Calculated properties

Compound; System; Functional; Mg–O(carboxyl) Wiberg bond index; Wiberg bond order between Mg and coordinated water
aqueous [Mg(C3H2O4)(H2O)4]; "octahedral, singlet, ligand bound by 2 carboxyl O; ligand, in any protonation state: malonate"; ωB97M-V/SMD//B3LYP-D4 with no outer waters; 0.11; 0.09